Calculated properties

We ran r2SCAN meta-GGA on Ba3Sc2O5I2 [I4/mmm] and found that its ΔE_f is -3.1 eV/atom.
Experimentally, ScO(OH) (orthorhombic) has a formation enthalpy of -1093.3 kJ/mol (298 K). We ran r2SCAN meta-GGA on alpha-scandium oxyhydroxide [Pnma] and found that its ΔE_f is -2.8 eV/atom.
We ran r²SCAN+rVV10 on Ag2HgSnS4 [Pmn2_1] and found that its ΔE_f is -0.3 eV/atom.
We ran r2SCAN meta-GGA on Zr5Al2Si [Cmcm] and found that its ΔE_f is -0.6 eV/atom.
We ran r²SCAN+rVV10 on Mg2RuH6 [Fm-3m] and found that its ΔE_f is -0.4 eV/atom.
When ThP2 [P2_1/m] is calculated with r2SCAN meta-GGA, the ΔE_f is -1.2 eV/atom.
We ran r2SCAN meta-GGA on YNb3O3 [Pm-3m] and found that its ΔE_f is -1.8 eV/atom.
When ThSb2 [P4/nmm] is calculated with GGA-PBE, the ΔE_f is -0.8 eV/atom.